Simulation summary

GaCsH4 (space group Pnma, orthorhombic), Vac(Ga)^{×}, 48-site supercell by DFT-LDA (remark: doubtful) → net spin magnetic moment per cell 0.000 μ_B, largest atomic spin magnetic moment 0.000 μ_B
PbSb2O6-type manganese antimonate, Mn(Sb)^{×}, 27-site supercell by GGA-PBEsol → net spin magnetic moment per cell 17 μ_B, largest atomic spin magnetic moment 4.109 μ_B
Al2Ga6AsSb7 (space group P3m1, trigonal), Vac(Al)^{×} (site 2 of 2), 48-site supercell by GGA-PBEsol (remark: doubtful) → net spin magnetic moment per cell 0.362 μ_B, largest atomic spin magnetic moment 0.043 μ_B
3R-silver indium oxide, Ta(Ag), 1-in-7 replacement by rVV10 → net spin magnetic moment per cell 1.979 μ_B, largest atomic spin magnetic moment 1.041 μ_B
Pb2HgSr4 (space group R-3m, rhombohedral), Lu(Sr) (7-fold site), 1-in-16 replacement by GGA-PBEsol (remark: doubtful: the moment doesn't fit the electron count, so bands are partly filled on this k-mesh) → net spin magnetic moment per cell 0.538 μ_B, largest atomic spin magnetic moment 0.032 μ_B
HfSHBr, In(Hf) in a sheet, 1-in-9 replacement by GGA-PBEsol (remark: doubtful) → net spin magnetic moment per cell 0.497 μ_B, largest atomic spin magnetic moment 0.027 μ_B
YGe2TaO8 (space group I-4, tetragonal), Vac(Ge)^{×} (site 2 of 2), 24-site supercell by r2SCAN meta-GGA → net spin magnetic moment per cell 4 μ_B, largest atomic spin magnetic moment 0.679 μ_B
BiRb3F6 (space group R3, rhombohedral), Vac(Rb)^{×} (site 2 of 3), 30-site supercell by r2SCAN+rVV10 → net spin magnetic moment per cell 1 μ_B, largest atomic spin magnetic moment 0.175 μ_B
Ag2Rb2GeS4 (space group C2/c, monoclinic), P(S) (site 2 of 2), 1-in-16 replacement by r2SCAN+D3(BJ)-ATM → net spin magnetic moment per cell 1 μ_B, largest atomic spin magnetic moment 0.330 μ_B
2H-ScCuO2 (space group P63/mmc), Au substituting for Sc, 1 in 8 by WC (remark: doubtful: the moment doesn't fit the electron count, so bands are partly filled on this k-mesh) → net spin magnetic moment per cell 1.625 μ_B, largest atomic spin magnetic moment 0.593 μ_B
Ti2La2SiO9 (space group C2/m, monoclinic), Bi(Ti) (site 1 of 2), 1-in-4 replacement by mTASK (remark: doubtful) → net spin magnetic moment per cell 0.500 μ_B, largest atomic spin magnetic moment 0.107 μ_B
Zn2HgS2Se (space group P3m1, trigonal), Au(Hg), 1-in-4 replacement by GGA-PBEsol (remark: doubtful: the moment doesn't fit the electron count, so bands are partly filled on this k-mesh) → net spin magnetic moment per cell 0.555 μ_B, largest atomic spin magnetic moment 0.119 μ_B
ferroelectric orthorhombic zirconia, Cd(Zr), x_Cd = 25% by r2SCAN meta-GGA → net spin magnetic moment per cell 2 μ_B, largest atomic spin magnetic moment 0.566 μ_B
BaThP2O8 (space group C2/c), neutral thorium-on-barium antisite, 48-atom supercell by r2SCAN meta-GGA → net spin magnetic moment per cell 2 μ_B, largest atomic spin magnetic moment 0.896 μ_B
Al2B4N5As (space group R3, rhombohedral), Ge(Al) (site 2 of 2), 1-in-8 replacement by r2SCAN+D3(BJ) → net spin magnetic moment per cell 1 μ_B, largest atomic spin magnetic moment 0.044 μ_B
Ga2B3N5 (space group Cm, monoclinic), Vac(Ga)^{×} (site 2 of 2), 30-site supercell by r2SCAN meta-GGA → net spin magnetic moment per cell 3.001 μ_B, largest atomic spin magnetic moment 0.518 μ_B
ThSrNa2Te4 (space group P2/m, monoclinic), Sb(Te) (next to 3 Na, 1 Sr and 2 Th), 1-in-16 replacement by GGA-PBEsol → net spin magnetic moment per cell 1 μ_B, largest atomic spin magnetic moment 0.359 μ_B
ilmenite CdSnO3 (space group R-3), Rh substituting for Sn, 1 in 8 by BEEF-vdW → net spin magnetic moment per cell 0.999 μ_B, largest atomic spin magnetic moment 0.579 μ_B
ZnHgMg2S4 (space group P3m1, trigonal), F(i)^{×}, 32-site supercell by HSE06 hybrid DFT (remark: doubtful) → net spin magnetic moment per cell 0.000 μ_B, largest atomic spin magnetic moment 0.000 μ_B
In5AgS4Se4 (space group P-42m, tetragonal), P(Se), 1-in-8 replacement by r2SCAN+D3(BJ)-ATM (remark: doubtful: the k-mesh, or the interpolation on it, may be too coarse) → net spin magnetic moment per cell 0.195 μ_B, largest atomic spin magnetic moment 0.087 μ_B
SnCsFBr2 (space group P-1, triclinic), Br(i)^{×}, 30-site supercell by r2SCAN+rVV10 → net spin magnetic moment per cell 1 μ_B, largest atomic spin magnetic moment 0.141 μ_B
AlIn2PAs2 (space group P3m1, trigonal), Ge(As) (site 3 of 4), 1-in-16 replacement by TPSSh (remark: doubtful: a missing or small moment may come from starting with too little spin, or none) → net spin magnetic moment per cell 0.000 μ_B, largest atomic spin magnetic moment 0.000 μ_B
Ca6GeO8 (space group Fm-3m, cubic), Li(i)^{×}, 30-site supercell by r2SCAN+D3(BJ)-ATM → net spin magnetic moment per cell 1 μ_B, largest atomic spin magnetic moment 0.183 μ_B
Zr2TiS6 (space group P-3m1), neutral S vacancy (site 2 of 3), 36-atom cell by r2SCAN+D3(BJ) (remark: doubtful: the moment doesn't fit the electron count, so bands are partly filled on this k-mesh) → net spin magnetic moment per cell 1.778 μ_B, largest atomic spin magnetic moment 0.196 μ_B
tribarium silicate (Ba3SiO5) (space group I4/mcm, tetragonal), Sc(Ba) (10-fold site), 1-in-12 replacement by r2SCAN+D3(BJ)-ATM → net spin magnetic moment per cell 1 μ_B, largest atomic spin magnetic moment 0.074 μ_B
magnesium metasilicate post-perovskite (space group Cmcm, orthorhombic), Cr(Si), 1-in-12 replacement by PBEsol+SOC → net spin magnetic moment per cell 2 μ_B, largest atomic spin magnetic moment 1.944 μ_B, maximum absolute local orbital moment 0.016 μ_B
Ba2CrO3F (space group P4/nmm), neutral Ba vacancy (next to 5 F and 4 O), 28-atom cell by HLE16 → net spin magnetic moment per cell 10 μ_B, largest atomic spin magnetic moment 3.177 μ_B
Co3Se4O10Cl2 (space group C2/m, monoclinic), Cu(Co) (site 2 of 2), 1-in-6 replacement by r2SCAN+rVV10 → net spin magnetic moment per cell 16 μ_B, largest atomic spin magnetic moment 2.659 μ_B
KMnF3 (space group Pnma), Ni substituting for Mn, 1 in 8 by r2SCAN+rVV10 (remark: not the ground state) → net spin magnetic moment per cell 37 μ_B, largest atomic spin magnetic moment 4.435 μ_B
CoSc7Br12 (space group R-3, rhombohedral), Se(Br) (site 1 of 2), x_Se = 8.33% by DFT-LDA → net spin magnetic moment per cell 0.970 μ_B, largest atomic spin magnetic moment 0.203 μ_B
Na2ThAs2 (space group P-3m1), neutral As vacancy, 45-atom cell by HSE06 hybrid DFT (remark: doubtful) → net spin magnetic moment per cell 0.490 μ_B, largest atomic spin magnetic moment 0.022 μ_B
Mo4W3Ta2 (space group P-3m1, trigonal), Fe(Mo) (next to 1 Mo, 3 Ta and 4 W), 1-in-16 replacement by GGA-PBEsol (remark: doubtful) → net spin magnetic moment per cell 1.279 μ_B